DFT results

| Crystal | Space group | Functional | Result |
|---|---|---|---|
| F5ORb2TlZr | I4mm | r²SCAN | quadrupole coupling size (O) 2.04 MHz; highest NQR line (O) 0.611 MHz |
| LaCuP2 | P4/nmm | r²SCAN | quadrupole coupling size (Cu) 4.61 MHz; highest NQR line (Cu) 2.31 MHz |
| O12P3Sr2V | C2/c | r²SCAN | quadrupole coupling size (V) 5.13 MHz; highest NQR line (V) 1.03 MHz |
| barium lanthanum yttrium telluride (Ba3La3YTe8) | R-3m | r2SCAN+rVV10 | quadrupole coupling size (La) 6.56 MHz; highest NQR line (La) 1.38 MHz; field gradient Vzz (Y) 0.05 ×10²¹ V/m²; field gradient's asymmetry (Y) 0.00 |
| intermetallic BaNi2Ga3 | Cmcm | r²SCAN | quadrupole coupling size (Ni) 5.69 MHz; highest NQR line (Ni) 2.99 MHz |
| intermetallic MoCr2Ni9 | P4/mmm | r²SCAN | quadrupole coupling size (Cr) 1.80 MHz; highest NQR line (Cr) 0.901 MHz |
| intermetallic NbVCrRu | P4mm | r²SCAN | quadrupole coupling size (V) 1.34 MHz; highest NQR line (V) 0.288 MHz; field gradient Vzz (Cr) 1.68 ×10²¹ V/m²; field gradient's asymmetry (Cr) 0.00; quadrupole coupling size (Cr) 6.11 MHz; highest NQR line (Cr) 3.05 MHz |
| lithium cerium copper phosphide (LiCeCuP2) | P3m1 | r²SCAN | quadrupole coupling size (Cu) 0.402 MHz; highest NQR line (Cu) 0.201 MHz |
| Sc6CrO12 | R-3 | r²SCAN | quadrupole coupling size (Cr) 4.26 MHz; highest NQR line (Cr) 2.13 MHz |
| Co2GeMn4Si | P-4m2 | r²SCAN | quadrupole coupling size (Ge) 5.31 MHz; highest NQR line (Ge) 0.884 MHz; field gradient Vzz (Si) 0.13 ×10²¹ V/m²; field gradient's asymmetry (Si) 0.00 |
| titanium vanadium carbide (Ti2VC3) | Immm | r²SCAN | quadrupole coupling size (V) 1.47 MHz; highest NQR line (V) 0.313 MHz |
| La2MgIr4Ge3 | P-4m2 | r²SCAN | quadrupole coupling size (Mg) 0.457 MHz; highest NQR line (Mg) 0.137 MHz |
| NaSrFeF6 | P212121 | r2SCAN+U | quadrupole coupling size (Sr) 17.4 MHz; highest NQR line (Sr) 2.86 MHz; field gradient Vzz (Fe) -1.31 ×10²¹ V/m²; field gradient's asymmetry (Fe) 0.63 |
| hafnium zirconium nitride (HfZr2N4) | Cmcm | r²SCAN | quadrupole coupling size (Zr) 14.8 MHz; highest NQR line (Zr) 4.40 MHz |
| potassium lithium zinc hydride (K3LiZn2H8) | P-3m1 | r²SCAN | quadrupole coupling size (Zn) 11.9 MHz; highest NQR line (Zn) 3.58 MHz |
| AsCaIrO6 | P-31c | r²SCAN | quadrupole coupling size (As) 21.3 MHz; highest NQR line (As) 10.6 MHz; field gradient Vzz (O) -9.02 ×10²¹ V/m²; field gradient's asymmetry (O) 0.86; quadrupole coupling size (O) 5.58 MHz; highest NQR line (O) 1.51 MHz |